Computed values

crystal  symmetry  case  theory  remark  ionization energy [eV]
SnTa2O6 (010) surface  C2/m  3.8-Å-thick slab  DFT-PBEsol  -  5.70
MoWO6  Pm  two-dimensional crystal, layer count 2  DFT (LDA)  doubtful  7.99
In2AlAs2Sb  Cm  (010) surface, 4.3 Å film  DFT (LDA)  -  5.28
BeO  F-43m  (110) surface, 8.1 Å film  DFT (LDA)  -  7.50
silicon phosphide  R3m  two-dimensional crystal, layer count 2  HSE06+D3  -  6.01
SrCsSbBr6 (11-20) surface  P312  15.2-Å-thick slab  vdW-DF2  doubtful: the cells may differ in a second way, such as a distortion that only some of them made, so their differences needn't come from the stated change  6.67
Fe2HfF8  I-42m  (110) surface, 3.5 Å film  PBEsol+U  doubtful: the run may have ended in a false, metastable or unconverged electronic or spin state  6.54
Hg2Cd3S2Te3 (11-20) surface  R3m  6.6-Å-thick slab  mBEEF  -  5.66
In3Al2P5  Cm  (010) surface, 4.0 Å film  DFT-r2SCAN  -  5.89
Ga3InPAs3 (11-20) surface  R3m  4.0-Å-thick slab  DFT-PBEsol  -  5.30
Mg3ZnO4  Cm  (010) surface, 4.9 Å film  DFT-PBEsol  -  5.52
SrBaTe2 (11-20) surface  R3m  7.0-Å-thick slab  DFT-PBEsol  -  4.04
Zn2CdO3  Cmc21  (100) surface, 10.1 Å film  HSE06@PBE  -  7.69
CoKCl3  -  (10-10)-oriented film, thickness ≈ 12 Å, indices referred to the ordered cell  DFT-r2SCAN  -  5.37
V2Ti2O7  P-1  (010) surface, 5.0 Å film  HSEsol  -  6.27
AgSbS (100) surface  Pnma  18.5-Å-thick slab  DFT-PBEsol  -  4.61